First-principles data

| compound | space group | system | theory | remark | result | expt. |
|---|---|---|---|---|---|---|
| S3 Se2 Te1 Ti3 | R3 | +1.2% uniaxial strain along [0001] | r2SCAN+D3(BJ) | without LO-TO splitting | highest optical phonon frequency at Γ 363 cm⁻¹ | - |
| In1 La1 Si1 | P63/mmc | - | r²SCAN | - | average volume per atom 25 Å3/atom | - |
| ordered In0.4Al0.6P0.4Sb0.6 | R3m | - | HSE | - | formation energy from the elements -0.3 eV atom⁻¹ | - |
| La2 Mg1 Y1 | P4mm | -0.8% biaxial strain in the (001) plane | GGA-PBEsol | without LO-TO splitting | highest optical phonon frequency at Γ 206 cm⁻¹ | - |
| Ni2P | P-62m | - | HISS | - | theoretical bandgap energy 0.0 eV | band gap 0 eV (metallic, no gap) |
| ordered W0.25Mo0.75Se2 | P-6m2 | -0.75% uniaxial strain along [11-20] | r2SCAN+rVV10 | - | average volume per atom 21 Å3/atom | - |
| CaSbNO2 | Ima2 | - | revPBE0 | - | theoretical minimum direct energy gap 2.699 eV | - |
| Ti3Au | P4/mmm | - | r²SCAN | - | ρ 8.309 g/cc; mean nearest-neighbor separation 2.855 Å; cell parameter a 2.961 Å; c 7.765 Å; mean bond length between the Au site and its 12 nearest neighbours 2.890 Å | - |
| Pd3O4 | Cmmm | - | HSE | - | average volume per atom 12 Å3/atom | - |
| Lu1 N2 Ti1 | R-3m | - | HSE03 | - | theoretical bandgap energy 0.0 eV | - |
| Ca1 Cl1 I1 | C2/m | - | rVV10 | doubtful | CBM effective mass 0.78 mₑ | - |
| Ga2 Hg1 La1 Pd1 | I-4m2 | - | BEEF-vdW | - | theoretical bandgap energy 0.0 eV | - |
| ordered Cd0.6Hg0.4S0.8Se0.2 | R3m | - | MACE-MPA-0 (machine-learned potential) | - | polycrystalline shear modulus in the Voigt-Reuss-Hill approximation 14.24 GPa; E_Hill 38.80 GPa; C11 72.16 GPa; C12 37.15 GPa; C13 31.57 GPa; C33 77.64 GPa | - |
| ordered Sc0.5Al0.5N | R-3m | - | GGA-PBEsol | - | lowest optical phonon frequency at Γ (imaginary shown as negative) 217.2 cm⁻¹; average κ_L at 300 K 27.14 W/(m·K); phonon thermal conductivity κ_ph in the plane normal to c at 300 K 26.98 W/(m·K); lattice thermal conductivity κ_L along c at 300 K 27.46 W/(m·K); κ_l,avg (300 K, no isotope scattering) 27.15 W/(m·K) | - |
| Ag1 Al3 Si2 Zr3 | P-62m | - | vdW-DF3-opt1 | - | theoretical bandgap energy 0.0 eV | - |
| Cd6 S5 Se1 | P31m | - | GGA-PBEsol | doubtful | ε(0) 10 | - |